{"formula": "hexagonal YNi3Ga2", "sg": "P6/mmm", "case": "calcium replacing yttrium (6-fold site), substitution level 1/6", "xc": "PBEsol", "DOS near EF (about ±0.4 eV) [states/eV per atom]": 0.542}
{"formula": "tetragonal PdAuAgIn(100) surface", "sg": "I-4m2", "case": "thickness t = 6.2 Å", "xc": "PBEsol", "DOS near EF (about ±0.2 eV) [states/eV per atom]": 0.397}